Within PET-OMat-S+D3(BJ) (machine-learned potential), tetragonal ordered Mg0.5Cd0.5S (P-4m2, #115) (under biaxial strain of -1.2% in the (001) plane) is found to have an energy relative to the unstrained cell of 1.027 meV/atom and a mean in-plane stress, positive in tension of -0.584 GPa.